First-principles data

atomic O on the Si-terminated MnP-type RhSi(011) surface, axes b < a < c, the most weakly bound atom of an adsorbed layer of 5.1 O atoms/nm² (4 per cell), with the others left on the surface, most stable site; rev-vdW-DF2 (remark: metastable, as a structure with a displaced host atom lies lower); largest atomic displacement in the host lattice caused by all the cell's oxygen atoms together 1.18 Å; total strain energy of the substrate in the simulation cell, arising from all its O atoms 3.12 eV